Within PBEsol ΔSCF on r2SCAN+rVV10 geometries, a surface Zr atom (bonded to 6 O, and to O of the adsorbate; 1.6 Å below the adsorbate-free surface's top heavy atom) beside intact adsorbed MeCHO on hydroxylated monoclinic ZrO2(-111), with 4.5 bridging OH per nm² (coverage 0.75 per nm²) (remark: its lab check passed, but had no case like this; its calibration, in a metal, may not carry over; a bond of the surface opens; less sure for a transition metal in a compound) is found to have an E_B(Zr 3d5/2) (adsorbate-free surface E_vac = 0, calibrated to one experimental line) of 185.74 eV.